DFT results

HISS+SOC gives Ti$_3$Te$_4$ (space group R$\bar{3}$) (under biaxial strain of -1% in the (0001) plane) an average volume per atom of 27.6 Å^3/atom. PET-OMat-S (machine-learned potential) predicts that LaNd$_2$SnO (space group P4/mmm) (under biaxial strain of -1% in the (001) plane) has a strain energy per atom of 2.041 meV per atom and a mean in-plane stress (negative in compression) of -1.375 GPa. PBEsol gives NiZn$_2$O$_4$ (space group Imma) (remark: doubtful: the average over energy may be far from the value at the Fermi level itself, and can even change the other way) a density of electronic states g(E) within roughly 0.4 eV on either side of the Fermi level of 0.379 states/eV per atom. SevenNet-l3i5 (machine-learned potential) predicts that La$_4$PdAg$_3$ (space group Pmm2) (under biaxial strain of -0.75% in the (001) plane) has an average volume per atom of 28.1 Å^3/atom. r²SCAN gives CsTlIn$_2$Cl$_4$ (space group P2/m) a G$_{Hill}$ of 5.60 GPa, an aggregate Young's modulus Y (VRH) of 15.35 GPa, a Hill-averaged Poisson ratio of 0.371, a longitudinal acoustic velocity (polycrystalline average) of 2.556 km s⁻¹ and a transverse sound velocity v$_t$ of the polycrystalline aggregate of 1.157 km s⁻¹. LDA predicts that NbCo$_2$Ag (space group Pm$\bar{3}$m) (remark: doubtful: it includes the strain energy of another functional's geometry) has an enthalpy of formation of 0.08 eV per atom. r²SCAN gives HfAg (space group P4/nmm) an elastic tensor component C$_{13}$ of 108.0 GPa, an elastic tensor component C$_{33}$ of 159.9 GPa, an elastic tensor component C$_{44}$ of 79.37 GPa, a Hill-averaged Poisson ratio of 0.309, a longitudinal acoustic velocity (polycrystalline average) of 4.058 km s⁻¹ and a transverse sound velocity v$_t$ of the polycrystalline aggregate of 2.134 km s⁻¹. LDA predicts that VWS₃Se (space group P3m1) (at a pressure of 6 GPa) has a computed band-gap energy of 0.00 eV.